First-principles data

Formula & Space group & Method & Result \\
\hline
GeIn2MgO6 & R3, #146 & DFT (r2SCAN) & softest optical mode frequency at q = 0 (negative if unstable) 143.4 cm⁻¹; relative permittivity ε_r (electronic contribution, averaged over directions) 3.967; orientationally averaged refractive index in the long-wavelength limit 1.992; birefringence n_∥ − n_⊥ relative to the optic axis -0.055 \\
TaRhNi2 & P4/mmm & TM & electronic density of states near the Fermi level (within about 0.2 eV) 0.344 states/eV per atom; average electron speed at the Fermi level 2.527 10⁵ m/s \\